titanium tin oxide (TiSnO$_4$) (Cmmm), (010) facet, 13.3 Å film; HSE; electron affinity: 5.0 eV
InAlO3 (C2/m), (001) surface, 5.9 Å film; GGA-PBE; electron affinity: 5.4 eV
In2Ga3As5 (R3m), (11-20) surface, 4.1 Å film; r²SCAN+D3(BJ); electron affinity: 3.6 eV
galena (lead sulphide), (001) facet, 8.8 Å film; LAK; electron affinity: 3.2 eV [experimental value: PbS (Fm-3m): electron affinity 4.6 eV (300 K)]
magnesium tin sulfide (Mg$_2$SnS$_3$) (P$\bar{3}$m1), (10$\bar{1}$0) facet, 6.6 Å film; WC; electron affinity: 3.6 eV
HZO(010) surface (P2$_1$/m), 3.6 Å film; LDA; electron affinity: 2.8 eV
wurtzite boron phosphide(10$\bar{1}$0) surface (P6$_3$mc), 5.5 Å film; HSE06@PBE; electron affinity: 4.2 eV
cesium chloride, (001)-oriented film, about 14 Å thick, with Tl for the outermost Cs; optB88-vdW (remark: doubtful); electron affinity: 4.5 eV